DFT results

| Crystal | Symmetry | System | Functional | Remark | Result | observed |
|---|---|---|---|---|---|---|
| LaCmBr6 | #174 | - | HSE06+BSE | doubtful | Eb (lowest direct exciton) 0.792 eV; excitation energy of the lowest-lying bright excitonic state 3.782 eV; RI at 589 nm (incl. excitons) 2.160 | - |
| TiSnO4 | #13 | 1 + 1 superlattice | HSE06+BSE | - | Eb (lowest direct exciton) 0.722 eV; excitation energy of the lowest-lying bright excitonic state 3.960 eV; onset of the high-absorption region (α ≥ 10/μm) 3.820 eV; reflectance at 589 nm 16.04 %; index of refraction n for 589 nm light 2.336 | - |
| ferroelectric LiTaO3 | #161 | - | G0W0+BSE | - | Eb (lowest direct exciton) 0.572 eV; RI at 589 nm (incl. excitons) 2.294 | refractive index 2.175 (single crystal, at 589 nm) |
| KO | #64 | - | HSE06+BSE | - | Eb (lowest direct exciton) 2.997 eV | - |